Computed values

Crystal & Theory & Remark & Result \\
\hline
GaSb(110) (F-43m) grown on Mg$_{2}$Sn(111) (Fm-3m) & r2SCAN+rVV10 & - & work of separation 0.550 J/m²; shortest distance across 2.74 Å; interface dipole 1.18 eV \\
NaBr(100) (Fm-3m) grown on AlO$_{2}$H(100) (Pnma) & r2SCAN+rVV10 & - & work of separation 0.296 J/m²; shortest distance across 2.24 Å; interface dipole 0.337 eV \\
Ti(0001) (P6$_{3}$/mmc) grown on K$_{2}$Te(111) (Fm-3m) & r2SCAN+rVV10 & this method failed a lab check: work of separation & work of separation 0.834 J/m² \\
NaCl(100) (Fm-3m) grown on LaSF(001) (P4/nmm), coincidence cell 2 & r2SCAN+rVV10 & - & work of separation 0.221 J/m²; shortest distance across 3.02 Å; interface dipole -0.443 eV \\